r2SCAN+rVV10 gives ordered AgIn₀.₅Ga₀.₅Te₂ in No. 82 (temperature: 300) a largest eigenvalue of κ_lat (r2SCAN, phonon BTE, T = 300 K) of 1.48 W/m-K, an average lattice thermal conductivity κL at room temperature without isotope scattering (Boltzmann transport equation, r2SCAN) of 1.48 W/m-K, a proportion of heat-carrying phonon scattering due to four-phonon interactions in an r2SCAN BTE calculation at room temperature of 30.0 %, a Λ50 at room temperature (phonon BTE, r2SCAN) of 70.1 nm, a κph,a (300 K, r2SCAN BTE) of 1.48 W/m-K and a κph(300 K) parallel to b from the Peierls–Boltzmann equation at the r²SCAN level of 1.48 W/m-K. r²SCAN gives delafossite CuAlO₂ in No. 166 (temperature: 300) a largest eigenvalue of κ_lat (r2SCAN, phonon BTE, T = 300 K) of 72.42 W/m-K, an average lattice thermal conductivity κL at room temperature without isotope scattering (Boltzmann transport equation, r2SCAN) of 62.44 W/m-K, a proportion of heat-carrying phonon scattering due to four-phonon interactions in an r2SCAN BTE calculation at room temperature of 9.9 %, a Λ50 at room temperature (phonon BTE, r2SCAN) of 81.9 nm and a c-axis lattice thermal conductivity at room temperature from the Boltzmann transport equation with r2SCAN of 72.42 W/m-K. In the lab, CuAlO2 (R-3m) shows a thermal conductivity of 3.5 W/(m K) (delafossite, 298 K, bulk material). r²SCAN gives CuAu₂TaTe₄ in No. 144 a largest eigenvalue of κ_lat (r2SCAN, phonon BTE, T = 300 K) of 1.57 W/m-K. r2SCAN+rVV10 gives HgIn₂Se₄ in No. 111 (temperature: 300) a largest eigenvalue of κ_lat (r2SCAN, phonon BTE, T = 300 K) of 2.22 W/m-K, an average lattice thermal conductivity κL at room temperature without isotope scattering (Boltzmann transport equation, r2SCAN) of 1.99 W/m-K, a proportion of heat-carrying phonon scattering due to four-phonon interactions in an r2SCAN BTE calculation at room temperature of 23.3 %, a Λ50 at room temperature (phonon BTE, r2SCAN) of 24.2 nm, a κph,a (300 K, r2SCAN BTE) of 2.22 W/m-K and a κph(300 K) parallel to b from the Peierls–Boltzmann equation at the r²SCAN level of 2.22 W/m-K. r²SCAN predicts that ordered ZnSiSb₀.₅As₁.₅ in No. 5 has a largest eigenvalue of κ_lat (r2SCAN, phonon BTE, T = 300 K) of 17.41 W/m-K. r²SCAN gives PbHfO3 in Pbam (temperature: 300) a largest eigenvalue of κ_lat (r2SCAN, phonon BTE, T = 300 K) of 1.27 W/m-K, an average lattice thermal conductivity κL at room temperature without isotope scattering (Boltzmann transport equation, r2SCAN) of 1.18 W/m-K, a proportion of heat-carrying phonon scattering due to four-phonon interactions in an r2SCAN BTE calculation at room temperature of 19.6 %, a Λ50 at room temperature (phonon BTE, r2SCAN) of 1.1 nm, a κph,a (300 K, r2SCAN BTE) of 1.10 W/m-K and a κph(300 K) parallel to b from the Peierls–Boltzmann equation at the r²SCAN level of 1.27 W/m-K. r²SCAN predicts that MnGeN₂ in No. 122 (temperature: 300) (remark: without scattering by spins) has a largest eigenvalue of κ_lat (r2SCAN, phonon BTE, T = 300 K) of 65.04 W/m-K, an average lattice thermal conductivity κL at room temperature without isotope scattering (Boltzmann transport equation, r2SCAN) of 56.77 W/m-K, a κph,a (300 K, r2SCAN BTE) of 49.25 W/m-K, a κph(300 K) parallel to b from the Peierls–Boltzmann equation at the r²SCAN level of 49.25 W/m-K and a c-axis lattice thermal conductivity at room temperature from the Boltzmann transport equation with r2SCAN of 65.04 W/m-K. r²SCAN gives MgHf(BO3)2 in R-3 (temperature: 300) a largest eigenvalue of κ_lat (r2SCAN, phonon BTE, T = 300 K) of 10.34 W/m-K, an average lattice thermal conductivity κL at room temperature without isotope scattering (Boltzmann transport equation, r2SCAN) of 9.74 W/m-K, a proportion of heat-carrying phonon scattering due to four-phonon interactions in an r2SCAN BTE calculation at room temperature of 3.9 %, a Λ50 at room temperature (phonon BTE, r2SCAN) of 41.2 nm, a κph,a (300 K, r2SCAN BTE) of 10.34 W/m-K and a κph(300 K) parallel to b from the Peierls–Boltzmann equation at the r²SCAN level of 10.34 W/m-K. r²SCAN gives ordered ZnGe₀.₅Si₀.₅P₂ in No. 82 a largest eigenvalue of κ_lat (r2SCAN, phonon BTE, T = 300 K) of 31.26 W/m-K. r²SCAN predicts that SrO₃ in No. 41 has a largest eigenvalue of κ_lat (r2SCAN, phonon BTE, T = 300 K) of 2.64 W/m-K. r2SCAN+rVV10 gives CdSbAs in No. 24 (temperature: 300) a largest eigenvalue of κ_lat (r2SCAN, phonon BTE, T = 300 K) of 3.44 W/m-K, an average lattice thermal conductivity κL at room temperature without isotope scattering (Boltzmann transport equation, r2SCAN) of 2.59 W/m-K, a proportion of heat-carrying phonon scattering due to four-phonon interactions in an r2SCAN BTE calculation at room temperature of 12.0 %, a Λ50 at room temperature (phonon BTE, r2SCAN) of 64.5 nm, a κph,a (300 K, r2SCAN BTE) of 1.82 W/m-K and a κph(300 K) parallel to b from the Peierls–Boltzmann equation at the r²SCAN level of 2.49 W/m-K. r2SCAN+rVV10 predicts that ordered Ge₃Sb₁.₅As₀.₅ in No. 6 (temperature: 300) has a largest eigenvalue of κ_lat (r2SCAN, phonon BTE, T = 300 K) of 20.07 W/m-K, an average lattice thermal conductivity κL at room temperature without isotope scattering (Boltzmann transport equation, r2SCAN) of 10.95 W/m-K, a proportion of heat-carrying phonon scattering due to four-phonon interactions in an r2SCAN BTE calculation at room temperature of 8.0 %, a Λ50 at room temperature (phonon BTE, r2SCAN) of 110.0 nm, a κph,a (300 K, r2SCAN BTE) of 9.66 W/m-K and a κph(300 K) parallel to b from the Peierls–Boltzmann equation at the r²SCAN level of 20.07 W/m-K. r2SCAN+rVV10 predicts that Rb2Na2Sn2Sb2BrCl in P-3m1 has a largest eigenvalue of κ_lat (r2SCAN, phonon BTE, T = 300 K) of 1.35 W/m-K. r2SCAN+rVV10 predicts that Ag2SiTe3 in Cmc21 (temperature: 300) has a largest eigenvalue of κ_lat (r2SCAN, phonon BTE, T = 300 K) of 0.59 W/m-K, an average lattice thermal conductivity κL at room temperature without isotope scattering (Boltzmann transport equation, r2SCAN) of 0.58 W/m-K, a proportion of heat-carrying phonon scattering due to four-phonon interactions in an r2SCAN BTE calculation at room temperature of 26.9 %, a Λ50 at room temperature (phonon BTE, r2SCAN) of 29.8 nm, a κph,a (300 K, r2SCAN BTE) of 0.55 W/m-K and a κph(300 K) parallel to b from the Peierls–Boltzmann equation at the r²SCAN level of 0.58 W/m-K. r²SCAN gives CuNb₃O₈ in No. 2 (temperature: 300) a largest eigenvalue of κ_lat (r2SCAN, phonon BTE, T = 300 K) of 7.98 W/m-K, an average lattice thermal conductivity κL at room temperature without isotope scattering (Boltzmann transport equation, r2SCAN) of 5.75 W/m-K, a proportion of heat-carrying phonon scattering due to four-phonon interactions in an r2SCAN BTE calculation at room temperature of 10.3 %, a Λ50 at room temperature (phonon BTE, r2SCAN) of 12.2 nm, a κph,a (300 K, r2SCAN BTE) of 7.15 W/m-K and a κph(300 K) parallel to b from the Peierls–Boltzmann equation at the r²SCAN level of 7.39 W/m-K. r²SCAN gives 4H-SiC in P63mc (temperature: 300, grain: 20) a largest eigenvalue of κ_lat (r2SCAN, phonon BTE, T = 300 K) of 429.51 W/m-K, an average lattice thermal conductivity κL at room temperature without isotope scattering (Boltzmann transport equation, r2SCAN) of 451.39 W/m-K, a proportion of heat-carrying phonon scattering due to four-phonon interactions in an r2SCAN BTE calculation at room temperature of 1.1 %, a Λ50 at room temperature (phonon BTE, r2SCAN) of 729.6 nm, a κph,a (300 K, r2SCAN BTE) of 429.51 W/m-K and a κph(300 K) parallel to b from the Peierls–Boltzmann equation at the r²SCAN level of 429.51 W/m-K. Measurements on SiC (P63mc) find a thermal conductivity of 4.8 W/(cm K), or 480 W/(m K) (4H, single crystal, 5e+15 carriers per cm³, in the basal plane, 298 K, n-type, steady-state temperature difference). r²SCAN gives Ti₅Ni₄CuGaGe₄ in No. 160 (temperature: 300) a largest eigenvalue of κ_lat (r2SCAN, phonon BTE, T = 300 K) of 19.64 W/m-K, an average lattice thermal conductivity κL at room temperature without isotope scattering (Boltzmann transport equation, r2SCAN) of 20.16 W/m-K, a proportion of heat-carrying phonon scattering due to four-phonon interactions in an r2SCAN BTE calculation at room temperature of 3.3 %, a Λ50 at room temperature (phonon BTE, r2SCAN) of 53.4 nm, a κph,a (300 K, r2SCAN BTE) of 19.64 W/m-K and a κph(300 K) parallel to b from the Peierls–Boltzmann equation at the r²SCAN level of 19.64 W/m-K. r²SCAN predicts that wurtzite GaN in P63mc (temperature: 300) has a largest eigenvalue of κ_lat (r2SCAN, phonon BTE, T = 300 K) of 231.65 W/m-K, an average lattice thermal conductivity κL at room temperature without isotope scattering (Boltzmann transport equation, r2SCAN) of 314.95 W/m-K, a proportion of heat-carrying phonon scattering due to four-phonon interactions in an r2SCAN BTE calculation at room temperature of 5.7 %, a Λ50 at room temperature (phonon BTE, r2SCAN) of 355.9 nm, a κph,a (300 K, r2SCAN BTE) of 229.77 W/m-K and a κph(300 K) parallel to b from the Peierls–Boltzmann equation at the r²SCAN level of 229.77 W/m-K. As measured, GaN (P63mc) has a thermal conductivity of 2 W/(cm K) (single crystal, 1e+18 carriers per cm³, in the basal plane, 298 K, n-type, laser flash). r²SCAN gives ordered CuGa₀.₅Al₀.₅Se₂ in No. 82 (temperature: 300) a largest eigenvalue of κ_lat (r2SCAN, phonon BTE, T = 300 K) of 7.06 W/m-K, an average lattice thermal conductivity κL at room temperature without isotope scattering (Boltzmann transport equation, r2SCAN) of 7.03 W/m-K, a proportion of heat-carrying phonon scattering due to four-phonon interactions in an r2SCAN BTE calculation at room temperature of 14.4 %, a Λ50 at room temperature (phonon BTE, r2SCAN) of 245.8 nm, a κph,a (300 K, r2SCAN BTE) of 6.94 W/m-K and a κph(300 K) parallel to b from the Peierls–Boltzmann equation at the r²SCAN level of 6.94 W/m-K. r²SCAN predicts that Na2O in Fm-3m (temperature: 300) has a largest eigenvalue of κ_lat (r2SCAN, phonon BTE, T = 300 K) of 9.94 W/m-K, an average lattice thermal conductivity κL at room temperature without isotope scattering (Boltzmann transport equation, r2SCAN) of 9.95 W/m-K, a proportion of heat-carrying phonon scattering due to four-phonon interactions in an r2SCAN BTE calculation at room temperature of 12.0 %, a Λ50 at room temperature (phonon BTE, r2SCAN) of 18.2 nm, a κph,a (300 K, r2SCAN BTE) of 9.94 W/m-K and a κph(300 K) parallel to b from the Peierls–Boltzmann equation at the r²SCAN level of 9.94 W/m-K. r²SCAN gives RbSc₂F₇ in No. 65 a largest eigenvalue of κ_lat (r2SCAN, phonon BTE, T = 300 K) of 3.40 W/m-K. r2SCAN+rVV10 predicts that CdAl₂Te₄ in No. 25 (temperature: 300) has a largest eigenvalue of κ_lat (r2SCAN, phonon BTE, T = 300 K) of 5.86 W/m-K, an average lattice thermal conductivity κL at room temperature without isotope scattering (Boltzmann transport equation, r2SCAN) of 3.90 W/m-K, a proportion of heat-carrying phonon scattering due to four-phonon interactions in an r2SCAN BTE calculation at room temperature of 14.0 %, a Λ50 at room temperature (phonon BTE, r2SCAN) of 31.4 nm, a κph,a (300 K, r2SCAN BTE) of 5.86 W/m-K and a κph(300 K) parallel to b from the Peierls–Boltzmann equation at the r²SCAN level of 3.79 W/m-K. r²SCAN predicts that CaPt₃O₆ in No. 65 (temperature: 300) has a largest eigenvalue of κ_lat (r2SCAN, phonon BTE, T = 300 K) of 50.41 W/m-K, an average lattice thermal conductivity κL at room temperature without isotope scattering (Boltzmann transport equation, r2SCAN) of 43.31 W/m-K, a proportion of heat-carrying phonon scattering due to four-phonon interactions in an r2SCAN BTE calculation at room temperature of 4.5 %, a Λ50 at room temperature (phonon BTE, r2SCAN) of 165.3 nm, a κph,a (300 K, r2SCAN BTE) of 42.27 W/m-K and a κph(300 K) parallel to b from the Peierls–Boltzmann equation at the r²SCAN level of 35.48 W/m-K. r²SCAN predicts that TlPbTa₂O₅F₃ in No. 14 (temperature: 300) has a largest eigenvalue of κ_lat (r2SCAN, phonon BTE, T = 300 K) of 0.82 W/m-K, an average lattice thermal conductivity κL at room temperature without isotope scattering (Boltzmann transport equation, r2SCAN) of 0.70 W/m-K, a proportion of heat-carrying phonon scattering due to four-phonon interactions in an r2SCAN BTE calculation at room temperature of 20.7 %, a Λ50 at room temperature (phonon BTE, r2SCAN) of 1.1 nm, a κph,a (300 K, r2SCAN BTE) of 0.54 W/m-K and a κph(300 K) parallel to b from the Peierls–Boltzmann equation at the r²SCAN level of 0.75 W/m-K. r²SCAN predicts that ZnTa₂O₆ in No. 136 has a largest eigenvalue of κ_lat (r2SCAN, phonon BTE, T = 300 K) of 4.60 W/m-K. r²SCAN predicts that Tl4CdZn5Te8 in C2 (temperature: 300) has a largest eigenvalue of κ_lat (r2SCAN, phonon BTE, T = 300 K) of 0.51 W/m-K, an average lattice thermal conductivity κL at room temperature without isotope scattering (Boltzmann transport equation, r2SCAN) of 0.44 W/m-K, a proportion of heat-carrying phonon scattering due to four-phonon interactions in an r2SCAN BTE calculation at room temperature of 20.2 %, a Λ50 at room temperature (phonon BTE, r2SCAN) of 27.4 nm, a κph,a (300 K, r2SCAN BTE) of 0.41 W/m-K and a κph(300 K) parallel to b from the Peierls–Boltzmann equation at the r²SCAN level of 0.41 W/m-K. r2SCAN+rVV10 gives AlVO₂(OH)₂ in No. 12 (temperature: 300) (remark: without scattering by spins) a largest eigenvalue of κ_lat (r2SCAN, phonon BTE, T = 300 K) of 62.21 W/m-K, an average lattice thermal conductivity κL at room temperature without isotope scattering (Boltzmann transport equation, r2SCAN) of 48.95 W/m-K, a κph,a (300 K, r2SCAN BTE) of 25.16 W/m-K, a κph(300 K) parallel to b from the Peierls–Boltzmann equation at the r²SCAN level of 60.59 W/m-K and a c-axis lattice thermal conductivity at room temperature from the Boltzmann transport equation with r2SCAN of 62.18 W/m-K. r²SCAN predicts that FeAl4N5 in I-4 (temperature: 300) (remark: without scattering by spins) has a largest eigenvalue of κ_lat (r2SCAN, phonon BTE, T = 300 K) of 114.98 W/m-K, an average lattice thermal conductivity κL at room temperature without isotope scattering (Boltzmann transport equation, r2SCAN) of 115.87 W/m-K, a κph,a (300 K, r2SCAN BTE) of 114.98 W/m-K, a κph(300 K) parallel to b from the Peierls–Boltzmann equation at the r²SCAN level of 114.98 W/m-K and a c-axis lattice thermal conductivity at room temperature from the Boltzmann transport equation with r2SCAN of 112.45 W/m-K. r²SCAN predicts that chalcopyrite ZnSiN₂ (temperature: 300) has a largest eigenvalue of κ_lat (r2SCAN, phonon BTE, T = 300 K) of 57.72 W/m-K, an average lattice thermal conductivity κL at room temperature without isotope scattering (Boltzmann transport equation, r2SCAN) of 56.67 W/m-K, a proportion of heat-carrying phonon scattering due to four-phonon interactions in an r2SCAN BTE calculation at room temperature of 3.7 %, a Λ50 at room temperature (phonon BTE, r2SCAN) of 632.8 nm, a κph,a (300 K, r2SCAN BTE) of 52.35 W/m-K and a κph(300 K) parallel to b from the Peierls–Boltzmann equation at the r²SCAN level of 52.35 W/m-K. r²SCAN predicts that Pb₃Sb₄O₉ in No. 146 (temperature: 300) has a largest eigenvalue of κ_lat (r2SCAN, phonon BTE, T = 300 K) of 0.51 W/m-K, an average lattice thermal conductivity κL at room temperature without isotope scattering (Boltzmann transport equation, r2SCAN) of 0.46 W/m-K, a proportion of heat-carrying phonon scattering due to four-phonon interactions in an r2SCAN BTE calculation at room temperature of 20.5 %, a Λ50 at room temperature (phonon BTE, r2SCAN) of 4.9 nm, a κph,a (300 K, r2SCAN BTE) of 0.43 W/m-K and a κph(300 K) parallel to b from the Peierls–Boltzmann equation at the r²SCAN level of 0.43 W/m-K. r²SCAN gives MgGa₂SiAs₄ in No. 121 a largest eigenvalue of κ_lat (r2SCAN, phonon BTE, T = 300 K) of 21.45 W/m-K. r²SCAN gives α-AlF₃ (temperature: 300) a largest eigenvalue of κ_lat (r2SCAN, phonon BTE, T = 300 K) of 25.52 W/m-K, an average lattice thermal conductivity κL at room temperature without isotope scattering (Boltzmann transport equation, r2SCAN) of 20.65 W/m-K, a proportion of heat-carrying phonon scattering due to four-phonon interactions in an r2SCAN BTE calculation at room temperature of 7.0 %, a Λ50 at room temperature (phonon BTE, r2SCAN) of 12.6 nm, a κph,a (300 K, r2SCAN BTE) of 18.22 W/m-K and a κph(300 K) parallel to b from the Peierls–Boltzmann equation at the r²SCAN level of 18.22 W/m-K. Experimentally, AlF3 (phase not stated) has a thermal conductivity of 0.31 W/(m K) (cross-plane, 0.194-0.544 um film on sapphire).